monoclinic VFe$_5$S$_8$ in Pm, external pressure of 20 GPa / LAK / calculated bandgap energy: 0.00 eV
monoclinic RbAg$_2$AuS$_2$ in C2/c / r2SCANh / calculated bandgap energy: 2.53 eV
rhombohedral SrLa$_2$HfO$_6$ in R$\bar{3}$ / evGW0@PBEsol / calculated bandgap energy: 5.85 eV
rhombohedral NaLiGeTeO$_6$ in R3, biaxial ε$_∥$ = +1%, (0001) plane / GW (G0W0 from r2SCAN) / calculated bandgap energy: 6.01 eV